Simulation summary

According to DFT-PBEsol, a boron-on-carbon substitution (site 4 of 6) in C3 Pb1 Si2 in P3m1, No. 156 (doped with 16.7% boron) has a theoretical energy gap between occupied and unoccupied states of 0.000 eV. According to LC-ωPBE, O substituting for F (site 4 of 5) in NaZr2VF11 in C2/m (1 in 22) has a theoretical energy gap between occupied and unoccupied states of 5.034 eV, a total spin moment per cell of 5 μ_B and a largest on-site spin moment of 2.379 μ_B. According to DD-RSH-CAM, neutral lithium in an interstitial position in Br2 Cl1 Sc2 in C2/m, No. 12 (supercell of 30 atoms) has a theoretical energy gap between occupied and unoccupied states of 0.000 eV. At the DFT (LDA) level, Cd substituting for Cu (site 2 of 4) in Cu3In2GaSe6 in C2 (1 in 6) shows a theoretical energy gap between occupied and unoccupied states of 0.000 eV. According to vdW-DF2, a neutral Te vacancy (site 2 of 2) in a sheet of Pt3Se4Te2 (27-atom cell) has a theoretical energy gap between occupied and unoccupied states of 0.155 eV. At the DFT-PBEsol level, a tellurium-on-selenium substitution (2-fold site) in Ga5 P3 Se3 in Pm, No. 6 (site fraction 1/9) shows a theoretical energy gap between occupied and unoccupied states of 0.222 eV. According to PBE0, a neutral tin-site vacancy (site 4 of 6) in Ge1 Si5 Sn6 in P3m1, No. 156 (supercell of 36 atoms) (remark: doubtful: the moment doesn't fit the electron count, so bands are partly filled on this k-mesh) has a theoretical energy gap between occupied and unoccupied states of 0.000 eV, a total spin moment per cell of 0.500 μ_B and a largest on-site spin moment of 0.055 μ_B. At the DFT-HSE06 level, a palladium-on-germanium substitution in Sr2GeO4 (strontium orthogermanate) in P21/c, No. 14 (site fraction 1/4) shows a theoretical energy gap between occupied and unoccupied states of 1.861 eV. According to r2SCAN+rVV10, an antimony-on-lead substitution in tetragonal lead titanium oxide in P4mm, No. 99 (site fraction 1/8) has a theoretical energy gap between occupied and unoccupied states of 0.000 eV. According to vdW-DF2, a selenium-on-germanium substitution in zinc-blende Si0.5Ge0.5 (site fraction 1/27) has a theoretical energy gap between occupied and unoccupied states of 0.000 eV. At the PBEsol+D3(BJ) level, an aluminum-on-gallium substitution (site 2 of 6) in As5 Ga6 Sb1 in Pm, No. 6 (site fraction 1/24) shows a theoretical energy gap between occupied and unoccupied states of 0.000 eV. At the DFT-r2SCAN level, a neutral Sn vacancy (site 2 of 3) in SnGe in P-6m2 (36-atom cell) (remark: doubtful: the moment doesn't fit the electron count, so bands are partly filled on this k-mesh) shows a theoretical energy gap between occupied and unoccupied states of 0.000 eV.